Computed values

- a-BN (sp²), reaction B-N + HCl → B-Cl + H-N of one molecule with one B-N bond, one bond chosen for a low-lying TS, d(B–N) = 1.44 Å, ∠B–N–B = 106° and 112° from this bond, 3 N on the attacked B, 3 B on the leaving N: PBE0-D3(BJ) on r2SCAN+rVV10 geometries (remark: not checked against measurements; the glass is a bond-switching model) relative energy ΔE of the reactant complex (free gas + empty glass = 0) -0.50 eV
- reaction Ti(CH3)Cp2* → Ti(CH3)(Cp)* + (Cp)* on Si-terminated C49-TiSi2(021) (axes a < c < b): optB88-vdW//rev-vdW-DF2 (remark: the same calculation in rev-vdW-DF2 missed its lab check; DFT didn't follow the whole path) E_a from the adsorbed reactant 0.99 eV